Simulation summary

Q: What does rev-vdW-DF2 give for a 2D form of lead selenide (PbSe) (space group Cmcm, #63) (2 monolayers)?
A: The cleavage energy is 0.44 J/m2.

Task: estimate the rVV10 result for a 2D form of zinc iodide (ZnI₂) (space group P4₂/nmc, #137) (thickness 1 layer).
Answer: cleavage energy 0.27 J/m2

Q: What does PET-MAD-S 1.6+D3(BJ) (machine-learned potential) give for a 2D form of BiSbN₂F₂ (space group C2/c, #15) (thickness 1 layer)?
A: The cleavage energy is 0.52 J/m2.

Task: estimate the rev-vdW-DF2 result for a 2D form of CdCl2-type cobalt chloride (thickness 1 layer).
Answer: cleavage energy 0.24 J/m2

Q: What does DFT (LDA) give for a 2D form of cadmium chloride (CdCl₂) (space group P4̄m2, #115) (2 monolayers)?
A: The cleavage energy is 0.27 J/m2.

Task: estimate the PET-OMat-S+D3(BJ) (machine-learned potential) result for a 2D form of MoSeTe (space group Pnma, #62) (3 monolayers).
Answer: cleavage energy 0.56 J/m2

Task: estimate the PBE+D3 result for a 2D form of 1T-tin diselenide (space group P3̄m1, #164) (thickness 1 layer).
Answer: cleavage energy 0.32 J/m2

Task: estimate the PBE+D3(BJ) result for a sheet of TaSe2 (space group P63/mmc) (2 layers).
Answer: cleavage energy 0.57 J/m2